Si(100)-2×1 with the dangling bond of every dimer atom saturated by one H, etch step (*Si)2(*SiH)Si(OH) + H2O(g) → (*Si)(*SiH)Si(OH)2 + *SiH (H2O breaking the Si-Si back bond), 1.18 nm² supercell; transition-state theory on r²SCAN+rVV10 (remark: this method missed its lab check on barriers); common logarithm of the rate in s⁻¹ per empty site for crossing the barrier from the gas at 1 Torr and 25 °C -16.8; common logarithm of the rate in s⁻¹ per empty site for crossing the barrier from the gas at 1 Torr and 250 °C -8.9; common logarithm of the rate in s⁻¹ per empty site for crossing the barrier from the gas at 1 Torr and 600 °C -4.6; decadic logarithm of the barrier-crossing rate constant in s⁻¹ from the adsorbed state at 25 °C -14.7; decadic logarithm of the barrier-crossing rate constant in s⁻¹ from the adsorbed state at 250 °C -3.7; decadic logarithm of the barrier-crossing rate constant in s⁻¹ from the adsorbed state at 600 °C 2.2